Calculated properties

Calculations on an O atom (bonded to 1 Ga and 3 Zn; 2.99 Å from the defect) at interstitial H (charge -1; as H on metal; nearest metals Zn at 1.6 Å, Zn at 1.8 Å, Ga at 3.1 Å, Ga at 3.2 Å and Zn at 3.3 Å) in amorphous Ga-Zn oxide (Ga:Zn = 1:1) with HSE06 on r2SCAN geometries (remark: such values missed their lab check; a learned potential made the glass; usually not the lowest form at this charge) yield a quadrupole coupling C_Q of ¹⁷O of 2.47 MHz.
Calculations on the point defect C_O in cubic Mg1 O1 (space group Fm-3m) (net magnetization 1 μB (q = +5), 0 μB (q = +4)) with HISS (remark: it has rearranged away from the named sites; one charge is never the lowest (negative U); an unsure charge correction; such values missed their lab check) yield an emission width at 0 K (electron capture at charge +5) of 0.90 eV.
Calculations on the point defect W_i in m-HfO2 (net magnetization 0 μB (q = 0), 1 μB (q = -1)) with r²SCAN (remark: the spin is unsure; this method missed its lab check) yield a transition level above valence band (0/-1) of 4.19 eV and a transition level below conduction band (0/-1) of 0.39 eV.
With r²SCAN, we obtain for the point defect Os_Ti in cubic N1 Ti1 (space group Fm-3m) (chemical-potential range limited by precipitation of the pure elements or by vacancies forming spontaneously, without other compounds as competing phases) (remark: not checked against measurements) a solution energy (Ti-rich, Os from bulk Os) of 5.07 eV and a solution energy (N-rich, Os from bulk Os) of 2.85 eV.